{"formula": "Y2Sc3SiTe5", "sg": "C2/m", "xc": "rev-vdW-DF2", "calculated energy gap [eV]": 0.00}
{"formula": "KNaSmTaO5", "sg": "P4/nmm", "xc": "HSE12", "calculated energy gap [eV]": 0.00}
{"formula": "TeAsCl", "sg": "Cmc21", "xc": "DD-r2SCANH", "calculated energy gap [eV]": 1.85}
{"formula": "(110) PdCuZnAl surface", "sg": "P4mm", "case": "12.9 Å thick layer", "xc": "TASK", "calculated energy gap [eV]": 0.00}